Fr2MoOCl5 (I4mm), (100) surface, 7.3 Å film
functional: BEEF-vdW
remark: doubtful: it includes the strain energy of another functional's geometry
γ_surf: 0.2 J/m2

(10-11)-oriented Ir1 Ni3 Pt3 surface (R-3), film 11.0 angstroms in thickness
functional: HSE06
remark: doubtful: it includes the strain energy of another functional's geometry
γ_surf: 2.1 J/m2

RuFeIr3 (C2/m), (001) surface, 10.2 Å film
functional: PET-OMat-S (machine-learned potential)
γ_surf: 2.8 J/m2

Pt3Sn2 (Pnma), (001) surface, 8.8 Å film
functional: PET-OMat-S (machine-learned potential)
γ_surf: 0.7 J/m2

(11-20)-oriented Co1 Mo1 Ni1 surface (P3m1), film 5.2 angstroms in thickness
functional: EAM (force field)
γ_surf: 2.0 J/m2

(001)-oriented Cr4 S8 Sn1 surface (F-43m), film 10.0 angstroms in thickness
functional: r2SCAN
γ_surf: 0.3 J/m2

(10-10)-oriented Ag1 Al3 Ta2 surface (P63/mmc), film 4.5 angstroms in thickness
functional: PBEsol
γ_surf: 2.2 J/m2

(001)-oriented Mo5 V2 surface (C2/m), film 13.6 angstroms in thickness
functional: vdW-DF3-opt1
remark: doubtful: it includes the strain energy of another functional's geometry
γ_surf: 3.5 J/m2